DFT results

bulk diffusion of S in Ru by RPBE (remark: the same calculation in r2SCAN missed its lab check) → E(substitutional S) − E(most stable S state there) 0.00 eV, relative energy of the substitutional S–vacancy pair on Ru sites, referenced to the most stable S state there 1.69 eV, energy of the S interstitial/interstitialcy relative to the lowest-energy S configuration there 1.90 eV